{"compound": "monoclinic Ga2O3", "system": "S incorporated on the O sublattice, charge +1, spin 1/2, on the O site with 3 Ga at a mean 1.91 Å, about C1 symmetry, nucleus: Ga with 3 O at 1.80 to 1.83 Å and 1 S at 2.22 Å, 2.22 Å from the atom with the most spin", "method": "DD-PBE0 on HSE06 geometries", "remark": "this charge is never the stable one; the isotropic part lacks core polarization", "gallium-69 contact hyperfine constant [MHz]": -42.1, "dipolar hyperfine coupling T(⁶⁹Ga) (A∥ = A_iso + 2T) [MHz]": -1.44}